bilayer of α-In2Se3-type Ga2Se3 (fourfold side up) on α-In2Se3-type Ga2Se3 (fourfold side down) sliding from AbBcA BcAaB to AbBcA CaBbC stacking, site letters run upward through the stack, cations lowercase and anions uppercase; rev-vdW-DF2 (remark: not checked against measurements); lattice constant set equal to that of the freestanding monolayer 3.808 angstrom
the gas-phase reaction SeH(OiPr) → SeH(OH) + propene; CCSD(T)//PBE0-D3(BJ) (remark: not checked against measurements); enthalpy change of the reaction at 298 K 70.9 kJ/mol
clean (110) surface of molybdenum, C atom (in C2H4; bonded to 2 H and C, and to 2 Mo of the surface) of the adsorbed product of the step Et* → CH2=CH2* + H* (earlier: Et is adsorbed alone), areal coverage of 0.89 per square nanometer; PBEsol ΔSCF on r²SCAN+rVV10 geometries (remark: the product may have lower forms); Fermi-referenced C 1s XPS binding energy calibrated to a single measured peak 284.12 eV
gas-phase reaction SnMe3(NHiPr) → SnMe3(NH2) + propene; CCSD(T)//PBE0-D3(BJ) (remark: not checked against measurements); enthalpy change of the reaction at 298 K 64.4 kJ/mol
gaseous GaMe2(NC4H8), name: dimethyl(pyrrolidino)gallium; r²SCAN-D4//ωB97X-D3(BJ) (remark: not checked against measurements); adiabatic ionization energy (AIE) 6.95 eV
regular Si-Si bond near the interface of SiO2 on Si(001) under 1.5% biaxial compression, 1.5 Å into the Si from interface 1, at a site bonded to 1 O + 3 Si, Fermi level at the VBM of Si; HSE06 (remark: one site in one model; a lower state of another sort isn't counted; not checked against measurements); formation energy relative to the as-built neutral site at charge 0 0.00 eV
amorphous 5:1:3 indium-gallium-zinc oxide, O atom (bonded to 2 In, 1 Ga and 1 Zn at 1.86 to 2.54 Å), pristine, quenched model 3; LAK on r²SCAN geometries (remark: such values missed their lab check; a learned potential made the glass); C_Q (e²qQ/h) of ¹⁷O 2.93 MHz
CNC(CH2)NC/Co(0001) adsorption system; RPBE//rev-vdW-DF2 (remark: the same calculation in rev-vdW-DF2 missed its lab check); formation energy w.r.t. CH4(g) + NH3(g) + H2(g) 8.05 eV
Ti(CH3CH(CH2)CH3)F3 adsorbed on Al-terminated γ-TiAl(110); RPBE//rev-vdW-DF2 (remark: the same calculation in rev-vdW-DF2 missed its lab check); formation energy taking Ti(s), CH4(g), HF(g) and H2(g) as the reference states -2.27 eV
w-AlN, (0001) layer biaxially strained by -2%; r²SCAN+rVV10 (remark: this method missed its lab check); basal-plane high-frequency permittivity ε_∞,11, 3 ∥ c 4.14; ε∞ (E ∥ c) 4.38
amorphous 1:2:1 indium-gallium-zinc oxide, Zn atom (neighbours O at 1.89, 2.01, 2.02, 2.07 and 2.41 Å; nearest metal Zn at 2.72 Å; 4.25 Å from the defect) at an O vacancy (charge +1; the missing O was bonded to 2 Ga and 1 Zn; nearest metals Ga at 1.6 Å, Zn at 2.6 Å, Ga at 2.7 Å, Ga at 2.9 Å and Ga at 3.1 Å); r²SCAN (remark: a learned potential made the glass; this form is never the stable one in HSE06); integrated s spin density within the atom's PAW sphere 0.002 electrons; atomic p spin population (PAW sphere) 0.001 electrons; d contribution to the atomic spin moment inside the PAW sphere 0.001 electrons
the gas-phase ion-pair formation e⁻ + SnF2Br → SnF2⁺ + Br⁻ + e⁻; PBE0-D3(BJ)//ωB97X-D3(BJ) (remark: not checked against measurements); thermodynamic threshold energy at 0 K 8.88 eV
methylated a-SiO2 slab modeling SiOCH, bearing 2.8 Si-CH3 groups and 1.4 OH groups per nm², reaction PH3 → PH2* + H* (with the H going to the surface's O, opening one of the surface's Si-O bonds), supercell area 1.45 nm², p_gas = 10 Pa; transition-state theory on rev-vdW-DF2//r²SCAN+rVV10 (remark: this method missed its lab check on sticking probabilities; a lower path may exist; one patch of a glass that a learned potential made; the product can fall back, so it assumes a further step that takes 1 s; the slab may have a lower form; with estimated vibrations); base-10 logarithm of the per-site net rate in s⁻¹ at 150 °C, assuming no competing reactions -30.4; base-10 logarithm of the per-site net rate in s⁻¹ at 250 °C, assuming no competing reactions -27.0; base-10 logarithm of the per-site net rate in s⁻¹ at 350 °C, assuming no competing reactions -24.8; base-10 logarithm of the per-site net rate in s⁻¹ at 450 °C, assuming no competing reactions -23.1
bixbyite In2O3 (Ia-3), sulfur dopant on an oxygen site, total spin moment of 1 μB in the +1 charge state and 0 μB in the 0 charge state; DD-r²SCAN + one-dimensional multiphonon theory with HSE06 coupling (remark: one charge is never the lowest (negative U); the host also self-traps holes; from an extrapolated curve; such values missed their lab check badly, and real capture can be far faster); direct multiphonon hole capture cross-section at 300 K, charge state 0 1.2e-16 cm²
a-InGaZnO4 obtained at a quenching rate of 3 K ps⁻¹, In atom (neighbours O at 2.10, 2.16, 2.19, 2.25, 2.25 and 2.43 Å; nearest metal In at 3.10 Å; 2.49 Å from the defect) at interstitial H (charge 0; as H on metal; nearest metals Zn at 1.8 Å, Zn at 1.9 Å, In at 2.5 Å, Ga at 2.8 Å and Zn at 3.4 Å); r²SCAN (remark: a learned potential made the glass; the structure isn't a minimum in HSE06; this form is never the stable one in HSE06); integrated s spin density within the atom's PAW sphere -0.003 electrons; atomic p spin population (PAW sphere) -0.004 electrons; d contribution to the atomic spin moment inside the PAW sphere 0.000 electrons
aqueous equilibrium [MoO2(OH)2(H2O)] + Cl⁻ + H⁺ ⇌ [MoO2Cl(OH)(H2O)2]; PBE0-D3(BJ)/SMD//B3LYP-D4 with no outer waters and a literature proton hydration energy (remark: not checked against measurements, and ωB97M-V/SMD's mean absolute error on binding constants is 8.1 log units); log10(K_eq) at T = 25 °C 5.2
single gas-phase pair of neutral Ba and Hf atoms, lowest-energy electronic solution found, head-on encounter, energy as E_CM; scalar-relativistic Hartree-Fock (remark: not checked against measurements); internuclear separation at closest approach for E = 1000 eV 0.753 angstrom; internuclear separation at closest approach for E = 3000 eV 0.554 angstrom
diamond cubic Si (Fd-3m), vacancy of Si next to interstitial Li, charge +1, spin 1, about Cs symmetry, nucleus: Si with 3 Si at 2.31 to 2.35 Å and 1 Li at 2.46 Å, with the most spin, mean of 2 alike; HSE06 (remark: the isotropic part lacks core polarization); ²⁹Si isotropic hyperfine coupling constant -42.0 MHz; anisotropic part b of the silicon-29 hyperfine interaction (where A∥ = a + 2b) -25.0 MHz
gas-phase reaction SeMeI → SeMe + I; a collision-limit estimate on PBE0-D3(BJ) (remark: not checked against measurements; spin-orbit coupling is treated only roughly); log10 of an upper bound on the high-pressure rate constant in s⁻¹ at 200 °C -3.9; log10 of an upper bound on the high-pressure rate constant in s⁻¹ at 300 °C -0.5; log10 of an upper bound on the high-pressure rate constant in s⁻¹ at 400 °C 1.9
non-defect Si–Si bond near the interface of Si(001) covered by Si4O5N2, 0.1 Å into the amorphous Si4O5N2 from interface 2, total charge 0, reaction: among the atoms of Si-Si + H2O, a step that breaks Si-Si and O-H and forms Si-H, Si-O and Si-H; RPBE (remark: one path at one site in one model; not checked against measurements); reaction energy, ΔE 1.30 eV
isolated slab of 5 cation layers cleaved from bulk rutile SnO2 (P42/mnm) along the (001) plane, clean slab; r²SCAN+rVV10 (remark: not checked against measurements); γ_surf (mean of both faces) 2.41 J/m^2; energy with the rutile-structured bulk (P42/mnm) taken as zero 1358.3 meV per cation; abs. face-to-face vacuum-level offset 0.00 eV
bare Pt(111), one impact of a neutral 6.8 eV Xe atom, incident at 30° from the normal, on a line that passes 1.00 Å from Pt at the top and 1.90 Å from Pt at the top, slab at 0 K, depths below the host's highest atom, negative above it; r²SCAN molecular dynamics (remark: one trajectory, not a mean); total kinetic energy of the slab atoms after 118.4 fs 2.31 eV; total kinetic energy of the slab atoms after 160.4 fs 2.04 eV; total kinetic energy of the slab atoms after 196.4 fs 1.81 eV; total kinetic energy of the slab atoms after 232.4 fs 1.75 eV; total kinetic energy of the slab atoms after 304.4 fs 1.70 eV; total kinetic energy of the slab atoms after 340.4 fs 2.16 eV
hexagonal Nb5Si3B (P6_3/mcm), r2SCAN lattice parameters and atomic positions; r²SCAN + spin-orbit coupling + Boltzmann transport with a constant relaxation time (remark: the same calculation in r2SCAN missed its lab check on Hall coefficients for a constant mean free path; the mean Hall coefficient's sign depends on the scattering that is assumed); ordinary low-field Hall coefficient R_H for B ∥ a at 295 K (negative for electrons) -5.83 ×10⁻¹⁰ m³/C; 295 K low-field ordinary Hall coefficient (B along c, electrons negative, holes positive) 1.82 ×10⁻¹⁰ m³/C; directional mean of the ordinary Hall coefficient for ω_cτ ≪ 1 at 295 K (R_H < 0 for electrons) -3.28 ×10⁻¹⁰ m³/C
tetragonal Al2Cu (I4/mcm), In impurity, chemical potentials bounded by the elemental phases or spontaneous vacancy formation, competing compounds not considered; RPBE on r²SCAN geometries (remark: the same calculation in r2SCAN missed its lab check); activation energy for Al-vacancy-mediated diffusion at equilibrium under Cu-rich conditions, referenced to the most stable site 1.53 eV; activation energy for Al-vacancy-mediated diffusion at equilibrium under Al-rich conditions, referenced to the most stable site 1.75 eV
lone copper atom on a free-standing one-layer h-BN membrane with a 21.8° pentagon/heptagon tilt grain boundary of the N-N bonded type, adsorption minimum, atom coming from beneath the sheet; r²SCAN+rVV10; QTAIM charge of Cu 0.81 e; m_Hirshfeld(Cu) 0.41 μ_B; total magnetisation 1 μ_B; minimum Cu–N separation 1.80 angstrom
gaseous MoCl(NCMe), name: (acetonitrile)chloromolybdenum; ωB97M-V//ωB97X-D3(BJ) (remark: not checked against measurements; spin-contaminated); VDE (anion) 1.70 eV
solid C10H32Si6 (SMILES C[SiH]1[Si](C)(C)[Si](C)(C)[SiH](C)[Si](C)(C)[Si]1(C)C), P21/c phase, molecular solid, 2 formula units in each primitive cell; r²SCAN+rVV10//rev-vdW-DF2 (remark: the same calculation in rev-vdW-DF2 missed its lab check on differences between like compounds; melting and decomposition are ignored); log10(p_vap/Pa) at 25 °C -0.7; log10(p_vap/Pa) at 50 °C 0.7; log10(p_vap/Pa) at 100 °C 2.9; log10(p_vap/Pa) at 150 °C 4.5; subl. temp. (VP = 1 mmHg) 355 K
N substituting for O in a stack of amorphous HfO2 sandwiched between TaN(001) electrodes, at interface 1, 2.1 Å away from the last atomic plane of the electrode, bonded to 3×Hf and 1×Ta, 8.0×10¹³ cm⁻²; PBEsol (remark: one site in one model; only its sign was checked against measurements); electron injection barrier shift (positive = EWF increase) 0.10 eV
bare copper(111), MoCl5 adsorbed, cell footprint 0.88 nm²; optB88-vdW//r²SCAN+rVV10 (remark: not checked against measurements); adsorption energy for molecular (undissociated) adsorption, negative if favorable -2.68 eV
zinc-blende AlAs (F-43m), Pd on Al's site; r²SCAN (remark: the spin is unsure); number of unpaired electrons per defect of charge -2 1; m_loc(Pd), q = -2, PAW-sphere projection 0.38 μ_B
amorphous 2:1:3 indium-gallium-zinc oxide, O atom (neighbours Ga at 1.88 Å (which has 4 O), Zn at 1.98 Å (4 O), Zn at 2.12 Å (3 O), In at 2.29 Å (6 O); 2.55 Å from the defect) at an O vacancy holding two H (charge 0; as two H on metals; the missing O was bonded to 1 In, 1 Ga and 2 Zn; nearest metals Ga at 1.9 Å, Zn at 2.1 Å, Zn at 2.1 Å, In at 2.4 Å and Zn at 3.3 Å); r²SCAN (remark: not checked against measurements; a learned potential made the glass; with the core hole its sign may differ); O 1s binding energy shift in the initial-state approximation, relative to the O mean in the pristine film 0.35 eV; initial-state O 1s core-level binding energy shift relative to the same atom in the defect-free structure -0.31 eV
gas-phase ion-pair dissociation e⁻ + TaH4 → TaH3⁺ + H⁻ + e⁻; B2GP-PLYP-D3(BJ)//ωB97X-D3(BJ) (remark: not checked against measurements); thermodynamic threshold energy at 0 K 10.17 eV